Simulation summary

DD-PBE0 on HSE06 geometries run on 4H-CSi, complex formed by a magnesium atom occupying a silicon lattice site and a vanadium atom occupying a silicon lattice site, 4H polytype, charge -2, spin 1/2, on the quasi-cubic site of Si and the quasi-cubic site of Si, about C1 symmetry, nucleus: Si with 4 C at 1.82 to 1.90 Å, 3.05 Å from the atom with the most spin (remark: the isotropic part lacks core polarization) finished: ²⁹Si isotropic hf coupling (A_xx + A_yy + A_zz)/3 = -31.0 MHz, ²⁹Si dipolar hyperfine coupling T (A∥ = a_iso + 2T) = -1.34 MHz
PBEsol on HSE06 geometries run on c-Si, sulfur–hydrogen defect pair (S_Si–H_i), charge 0, spin 1/2, about C3v symmetry, nucleus: Si with 4 Si at 2.35 to 2.36 Å, 5.88 Å from the atom with the most spin, mean of 3 alike (remark: the cell is far too small for this state; the isotropic part lacks core polarization) finished: ²⁹Si isotropic hf coupling (A_xx + A_yy + A_zz)/3 = -19.4 MHz, ²⁹Si dipolar hyperfine coupling T (A∥ = a_iso + 2T) = -0.34 MHz